Calculated properties

Q: What does PET-OMat-S (machine-learned potential) give for a hafnium-on-barium substitution in K2NiF4-type Ba2ZrO4 (1 in 10)?
A: The substitution energy is 2.33 eV.

Task: estimate the vdW-DF3-opt1 result for an antimony-on-tantalum substitution in Ta2AlC MAX phase (space group #194) (1 in 16) (remark: doubtful: it includes the strain energy of another functional's geometry).
Answer: substitution energy 4.96 eV

Task: estimate the DFT-r2SCAN result for a manganese-on-iron substitution in Zr3FeSi3 (space group #12) (1 in 6).
Answer: substitution energy 0.17 eV

Task: estimate the r2SCAN+rVV10 result for an yttrium-on-scandium substitution in wolframite-type scandium tantalate (1 in 4).
Answer: substitution energy -0.12 eV

Q: What does DFT-r2SCAN give for a carbon-on-nitrogen substitution (site 2 of 2) in CdSiN2 (space group #33) (1 in 16)?
A: The substitution energy is 3.42 eV.

Task: estimate the DFT-PBEsol result for Hf substituting for Y in YZr4Ru5 (space group P4/mmm) (1 in 4).
Answer: substitution energy -0.62 eV

Q: What does DFT-PBEsol give for a chlorine-on-selenium substitution (14-fold site) in La4N2Se3 (space group #15) (1 in 12)?
A: The substitution energy is -0.20 eV.

Q: What does DFT-PBEsol give for a cadmium-on-magnesium substitution in MgYAu2 (space group #225) (1 in 8)?
A: The substitution energy is 0.36 eV.

Q: What does DFT-r2SCAN give for a germanium-on-aluminum substitution (next to 6 Al and 8 Ni) in PtNi2CuAl4 (space group #99) (1 in 16)?
A: The substitution energy is 1.26 eV.

Task: estimate the LAK result for a nitrogen-on-selenium substitution (next to 1 Sb and 2 Y) in K2YSbSe4 (space group #10) (1 in 16) (remark: doubtful: it includes the strain energy of another functional's geometry).
Answer: substitution energy 2.68 eV

Task: estimate the PET-OMat-S (machine-learned potential) result for a gold-on-platinum substitution (site 1 of 5) in VPt14Zn (space group #123) (1 in 28).
Answer: substitution energy 0.11 eV

Task: estimate the r2SCAN+rVV10 result for a tin-on-zinc substitution in wolframite-type zinc tungstate (1 in 4).
Answer: substitution energy 1.98 eV

Task: estimate the PET-OMAD-S (machine-learned potential) result for a tin-on-titanium substitution (site 1 of 3) in MgTi5N6 (space group #12) (1 in 15).
Answer: substitution energy 6.36 eV

Task: estimate the r2SCAN+D3(BJ) result for a scandium-on-tin substitution (site 2 of 2) in tin disulfide (space group #166) (1 in 12).
Answer: substitution energy -2.47 eV

Task: estimate the PET-OMat-S (machine-learned potential) result for a hafnium-on-zirconium substitution in LaZrSi (space group #129) (1 in 8).
Answer: substitution energy 0.15 eV

Task: estimate the DFT-HSE06 result for Br substituting for I (2-fold site) in Cs2CaI4 (space group I4/mmm) (1 in 20) (remark: doubtful: it includes the strain energy of another functional's geometry).
Answer: substitution energy -0.42 eV

Q: What does PBEsol+D3(BJ) give for Si substituting for Sb (site 2 of 3) in In5As2Sb3 (space group Cm) (1 in 9) (remark: doubtful: it includes the strain energy of another functional's geometry)?
A: The substitution energy is 0.82 eV.

Task: estimate the DFT-r2SCAN result for a platinum-on-iridium substitution in SrRu2IrGa4 (space group #166) (1 in 4).
Answer: substitution energy -0.41 eV

Q: What does AM05 give for a gold-on-zirconium substitution in zirconium monosulfide (space group #129) (1 in 16) (remark: doubtful: it includes the strain energy of another functional's geometry)?
A: The substitution energy is 2.55 eV.

Q: What does DFT-PBEsol give for an indium-on-germanium substitution in Mn2PtGe (space group #123) (1 in 8)?
A: The substitution energy is 0.86 eV.

Task: estimate the optB88-vdW result for a calcium-on-silver substitution in silver tetracyanoborate (space group #215) (1 in 4) (remark: doubtful: it includes the strain energy of another functional's geometry).
Answer: substitution energy -2.75 eV

Q: What does optB88-vdW give for Si substituting for Sb (site 3 of 3) in Ga6PAs2Sb3 (space group P1) (1 in 6) (remark: doubtful: it includes the strain energy of another functional's geometry)?
A: The substitution energy is 0.46 eV.

Task: estimate the DFT-r2SCAN result for a lead-on-scandium substitution (site 1 of 2) in YSc4AlN6 (space group #47) (1 in 8).
Answer: substitution energy 6.91 eV

Q: What does DFT (LDA) give for a bromine-on-tellurium substitution in ScPd5Te (space group #123) (1 in 4) (remark: doubtful: it includes the strain energy of another functional's geometry)?
A: The substitution energy is 1.12 eV.

Task: estimate the DFT-PBEsol result for a zinc-on-gallium substitution in In3Ga2Te5 (space group #12) (1 in 6).
Answer: substitution energy 0.01 eV

Task: estimate the DFT-HSE06 result for a tellurium-on-bromine substitution (site 4 of 5) in Y6NiBr10 (space group #2) (1 in 20).
Answer: substitution energy 1.48 eV

Q: What does PET-MAD-S 1.6 (machine-learned potential) give for a gold-on-copper substitution (site 4 of 5) in Pt3AgCu8 (space group #47) (1 in 32)?
A: The substitution energy is 0.34 eV.

Q: What does DFT-PBEsol give for a lutetium-on-yttrium substitution in YRhPtSi2 (space group #67) (1 in 6)?
A: The substitution energy is 0.38 eV.

Q: What does PET-OMat-S (machine-learned potential) give for In substituting for Pb in PbB4O7 (space group Pmn21) (1 in 4)?
A: The substitution energy is 1.21 eV.

Q: What does DFT-PBEsol give for an aluminum-on-mercury substitution (site 1 of 2) in CdHgSe2 (space group #1) (1 in 8)?
A: The substitution energy is -0.92 eV.

Task: estimate the DFT-r2SCAN result for a titanium-on-scandium substitution (site 2 of 5) in YSc5InN7 (space group #160) (1 in 15) (remark: doubtful).
Answer: substitution energy 0.67 eV

Q: What does vdW-DF2 give for a zirconium-on-cadmium substitution in chalcopyrite cadmium silicon arsenide (space group #122) (1 in 8)?
A: The substitution energy is 0.43 eV.